Crystal & Symmetry & System & Method & Result \\
\hline
monoclinic NaSrBO₃ & C2/m, #12 & - & HSE06 hybrid DFT & theoretical electronic band gap 5.54 eV \\
trigonal Cs₃F₂Cl & P3̄m1, #164 & (112̄0) surface plane, 11.0 Å film & TM & theoretical min. direct gap 3.624 eV \\